First-principles data

GaAl₃N₄ (#121), C substitutional on N, site fraction 1/20 | r2SCAN meta-GGA | net spin magnetization integrated over the cell: 1 μ_B | highest spin magnetic moment among all atomic sites: 0.437 μ_B
KBiSeTe(112̄0) surface (#160), 8.7 Å thick layer | r2SCAN+D4 | CBM depth below vacuum: 2.9 eV
BiSbTe3 (Pmn21), sheet, 1 layer | HSE06+D3 | calculated direct band gap: 1.348 eV
WRuO₄ (#65) | rev-vdW-DF2 | calculated E_g: 0.0 eV
Ba₄HfSnRu₂O₁₂ (#166) | r2SCAN meta-GGA | net spin moment: 0.2 μB per atom
orthorhombic InS (Pnnm), Nb substituting for In, 1 in 16 | HSE06 hybrid DFT (remark: doubtful) | calculated ε(lowest unoccupied) − ε(highest occupied): 0.000 eV | net spin magnetization integrated over the cell: 1.997 μ_B | highest spin magnetic moment among all atomic sites: 1.234 μ_B
AgBiF4 (I41md), Pb substituting for Bi, 1 in 4 | r2SCAN meta-GGA | net spin magnetization integrated over the cell: 1 μ_B | highest spin magnetic moment among all atomic sites: 0.343 μ_B
kesterite Cu₂ZnGeTe₄, Cr substitutional on Ge, site fraction 1/4 | r2SCAN+rVV10 (remark: doubtful: the moment doesn't fit the electron count, so bands are partly filled on this k-mesh) | net spin magnetization integrated over the cell: 2.229 μ_B | highest spin magnetic moment among all atomic sites: 3.336 μ_B
HfTaC₂(001) surface (#129), 9.0 Å thick layer | r2SCAN meta-GGA | DOS within ~0.2 eV of E_F: 0.259 states/eV per atom
Mo₃Co₃Al₂(101̄0) surface (#155), 8.0 Å thick layer | r2SCAN meta-GGA | E_surf: 2.4 J/m²
YLuSi2 (Pm) | HISS | average volume per atom: 21 Å³/atom
ScIrGa (P-62m) | vdW-DF-C09 | DOS within ~0.2 eV of E_F: 0.662 states/eV per atom
AgPS(100) surface (#62), 17.7 Å thick layer | r2SCAN+rVV10 (remark: doubtful: it includes the strain energy of another functional's geometry) | E_surf: 0.4 J/m²
Y₅TeSe₅ (#12) | SevenNet-0 (machine-learned potential) | incompressibility: 64 GPa
WPd3Cu2 (P4/mmm), (110) surface, 7.8 Å film | DFT (PBEsol) | E_surf: 2.2 J/m²
Al₅P₄As (#8), neutral Al monovacancy (site 1 of 5), 50 atoms per supercell | DD-r2SCANH (remark: doubtful: the run may have ended in a false, metastable or unconverged electronic or spin state) | calculated maximum gap around the Fermi energy: 1.030 eV | net spin magnetization integrated over the cell: 1 μ_B | highest spin magnetic moment among all atomic sites: 0.293 μ_B
calcium metavanadate (#12), C substitutional on O (site 3 of 3), site fraction 1/18 | PBEsol+SOC | net spin magnetization integrated over the cell: 1.997 μ_B | magnitude of the largest atomic orbital magnetic moment: 0.002 μ_B
ScAsTe (Pnma), (010) surface, 7.8 Å film | HSE06 hybrid DFT | ionisation energy: 5.0 eV
LaRh₂P₂ (#129), neutral La monovacancy, 40 atoms per supercell | TASK | DOS within ~0.4 eV of E_F: 0.512 states/eV per atom
cubic perovskite SrFeO3 (Pm-3m), Al substituting for Fe, 1 in 8 | HSE06 hybrid DFT (remark: doubtful) | spin polarisation near the Fermi level: 97.54 %
InAl4PSb4 (I-4), (100) surface, 14.4 Å film | r2SCAN meta-GGA | E_surf: 1.0 J/m²
Be₂FeRuSi₂ (#38) | SevenNet-0 (machine-learned potential) | ΔE_mix vs. I4mm BeRuSi and I4mm BeFeSi: 62.30 meV/atom
SnGeSb₄Te₈ (#6), neutral Sb monovacancy (site 2 of 4), 28 atoms per supercell | HSE06 hybrid DFT | calculated maximum gap around the Fermi energy: 0.222 eV | calculated ε(lowest unoccupied) − ε(highest occupied): 0.000 eV
Hf6ZrCN6 (R3m), neutral C-on-N antisite (site 2 of 6), 56-atom cell, from the pure elements | r2SCAN+SOC (remark: doubtful: it includes the strain energy of another functional's geometry) | formation energy: 1.0 eV
Ta3Mo5 (I4mm), (100) surface, 9.0 Å film | r2SCAN+SOC | DOS within ~0.2 eV of E_F: 0.723 states/eV per atom
Au₂Ag₃(010) surface (#43), 10.5 Å thick layer | HSE06 hybrid DFT | calculated E_g: 0.0 eV
Ra₂ScPtO₆ (#225), neutral O self-interstitial, 40-atom cell, μ_i = μ_i(pure element) | DFT-LDA (remark: doubtful: it includes the strain energy of another functional's geometry) | formation energy: 3.0 eV
CdBr2 (R-3m), sheet, 1 layer | MVS | CBM depth below vacuum: 3.3 eV
BaRhZn2 (R3m), (11-20) surface, 6.5 Å film | r2SCAN meta-GGA | E_surf: 0.8 J/m²
BiAt (C2/m), Sb substituting for Bi (3-fold site), 1 in 12 | PET-MAD-S 1.6+D3(BJ) (machine-learned potential) | substitution energy: 0.1 eV
TiVMoCo (F-43m), (110) surface, 4.2 Å film | HSE06 hybrid DFT | calculated E_g: 0.0 eV
Hf₃NbCN₂ (#107), Ti substitutional on Hf (4-fold site), site fraction 1/15 | r2SCAN+SOC (remark: doubtful: it includes the strain energy of another functional's geometry) | substitution energy: -0.1 eV